First-principles data

| compound | space group | method | rms atomic displacement of magnesium per Cartesian direction at 298 K [Å] | rms atomic displacement of gallium per Cartesian direction at 298 K [Å] | rms atomic displacement of selenium per Cartesian direction at 298 K [Å] | rms atomic displacement of sulfur per Cartesian direction at 298 K [Å] |
|---|---|---|---|---|---|---|
| Mg2Ga2Se2S3 | P-3m1 | r2SCAN+rVV10 | 0.107 | 0.097 | 0.093 | 0.096 |